Simulation summary

Ta3Pd (Pm-3n, #223), V_Ta[0] center, Pd-rich environment, 32 atoms per supercell / HSE06 (remark: doubtful: it includes the strain energy of another functional's geometry) / defect formation enthalpy ΔHf: 2.33 eV
ZrCu6Ga6 (Immm, #71) / HISS / DOS near EF (about ±0.4 eV): 0.182 states/eV per atom
(110) Nb2VAu surface (P4/mmm, #123), thickness t = 6.8 Å / HSE06 / DOS near EF (about ±0.2 eV): 0.514 states/eV per atom
Y3Cu2Ga9 (C2/m, #12), Al_Ga center (6-fold site), site fraction 1/18 / optPBE-vdW (remark: doubtful: the cells may differ in a second way, such as a distortion that only some of them made, so their differences needn't come from the stated change) / DOS near EF (about ±0.4 eV): 0.333 states/eV per atom